Simulation summary

gaseous V(NtBu)F3, name: (tert-butylimido)trifluorovanadium
functional: binary-encounter-Bethe (BEB) theory on G0W0 levels//ωB97X-D3(BJ)
remark: not checked against measurements
maximum total ionisation cross section by electron impact: 19.3 Å²
incident electron energy at maximum ionization cross section: 91 eV